(211) Gd$_{3}$Ni$_{6}$Ga$_{2}$ surface (Im$\bar{3}$m); DFT (r2SCAN); surface energy σ: 1.60 J m⁻²
Rb$_{3}$HTe (Pm$\bar{3}$m); hybrid DFT (HSE06); calculated minimum direct band gap: 3.56 eV
CdCr$_{2}$SeS$_{3}$ (Imm2); DFT (r2SCAN); shear modulus: 33 GPa; modulus of elasticity in tension: 87 GPa
(001) CaLu$_{2}$O$_{4}$ surface (Pnma); DFT (r2SCAN); E$_{vac}$ − E$_{VBM}$: 5.60 eV
K2NaAs (P63/mmc); DFT (r2SCAN); shear modulus: 12 GPa; modulus of elasticity in tension: 29 GPa
(102) chalcopyrite LiGaTe$_{2}$ surface; DFT (r2SCAN); surface energy σ: 0.36 J m⁻²
TaNi (R$\bar{3}$m); DFT (r2SCAN); bulk modulus: 230 GPa
Sc$_{2}$Ni$_{3}$Si$_{4}$ (Cmce); DFT (r2SCAN); magnetic moment: 0.00 Bohr magnetons per atom
Ag3Au3In (P63/m), (0001) surface; DFT (r2SCAN); surface energy σ: 0.80 J m⁻²
WCo$_{7}$ (P$\bar{6}$m2); DFT (r2SCAN); shear modulus: 98 GPa; modulus of elasticity in tension: 257 GPa
Mg$_{2}$CdO$_{3}$ (P$\bar{3}$m1); AFQMC on cohesion (with the RPA's size correction); E$_{coh}$ (AFQMC): 4.45 eV per atom; ratio of the correlation contribution to the total cohesive energy: 36.4 %
BaPb2Cl6 (P-31m); DFT (r2SCAN); formation energy per atom: -1.85 eV per atom
Fe$_{2}$CoAl$_{4}$ (I4/mmm); DFT (r2SCAN); atomic volume: 13.4 Å3/atom
Li$_{2}$Ni$_{2}$Si (R$\bar{3}$m); DFT (r2SCAN); bulk modulus: 74 GPa
(11$\bar{2}$1) NbCrGe surface (P$\bar{6}$2m); DFT (r2SCAN); surface energy σ: 1.85 J m⁻²
Hf$_{4}$TiN$_{4}$ (I4/m); DFT (r2SCAN); formation energy per atom: -1.71 eV per atom